| Crystal | Case | Method | Remark | Result |
|---|---|---|---|---|
| α-cristobalite SiO2(101) with 4.9 single silanols per nm² | surface O atom (bonded to Si, and to Hf of the adsorbate; 0.3 Å below the adsorbate-free surface's top heavy atom) beside the adsorbed product of the step O-H* + HfBr4 → O-HfBr3* + HBr, coverage 0.61 per nm² | r²SCAN ΔSCF on r²SCAN+rVV10 geometries | its lab check passed, but had no case like this; the product may have lower forms | O 1s BE (vs. E$_{vac}$ of the adsorbate-free surface, one-point calibration to experiment) 537.22 eV; O 1s core-level shift with respect to the substrate line -0.75 eV; initial-state component of the O 1s binding energy shift with respect to the substrate line 0.00 eV; O 1s XPS shift due to final-state effects, measured from the substrate's own peak -0.75 eV |
| ($\bar{1}$11)-oriented monoclinic HfO$_{2}$ after surface hydroxylation (2.3 × 10¹⁴ terminal and 2.3 × 10¹⁴ bridging OH groups/cm²) | surface O atom (bonded to 2 H and Hf; donating an H bond to F; 0.2 Å above the adsorbate-free surface's top heavy atom) beside intact adsorbed hexafluorobutadiene, coverage = 0.76/nm2 | r²SCAN ΔSCF on r²SCAN+rVV10 geometries | its lab check passed, but had no case like this; a bond of the surface opens | O 1s BE (vs. E$_{vac}$ of the adsorbate-free surface, one-point calibration to experiment) 539.10 eV; O 1s core-level shift with respect to the substrate line 3.90 eV; initial-state component of the O 1s binding energy shift with respect to the substrate line 1.98 eV; O 1s XPS shift due to final-state effects, measured from the substrate's own peak 1.92 eV |
| bare α-Al$_{2}$O$_{3}$ (0001) substrate | surface O atom (bonded to H and 3 Al; donating an H bond to O; 0.1 Å below the adsorbate-free surface's top heavy atom) beside reacted acetic acid (split into C2H3O2 (on Al) and H (on O)), coverage = 0.73/nm2 | HSE06 ΔSCF on r²SCAN+rVV10 geometries | other products may be lower | O 1s BE (vs. E$_{vac}$ of the adsorbate-free surface, one-point calibration to experiment) 537.20 eV; O 1s core-level shift with respect to the substrate line 1.96 eV |
| Ru(0001), with a quarter layer of O in hcp hollows (2×2) | surface O atom (bonded to Ru, and to C of the adsorbate; 0.8 Å above the adsorbate-free surface's top heavy atom) beside reacted PhSH (split into C6H5S (on O and Ru) and H (on Ru)), coverage 0.99 per nm² | PBEsol ΔSCF on r²SCAN+rVV10 geometries | its lab check passed, but had no case like this; other products may be lower | Fermi-referenced O 1s XPS binding energy calibrated to a single measured peak 529.92 eV |